Zr₂Pd₂Ga₃ (space group C2/m, monoclinic); DFT (r2SCAN); ε″ (interband, 0.5 eV): 45; ε″ (interband, 0.75 eV): 36; ε″ (interband, 1 eV): 34; ε″ (interband, 1.25 eV): 32; ε″ (interband, 1.5 eV): 31; ε″ (interband, 2 eV): 26
Y2AgAl (space group Pmma); DFT (r2SCAN); ε″ (interband, 3 eV): 12; ε″ (interband, 5 eV): 4.9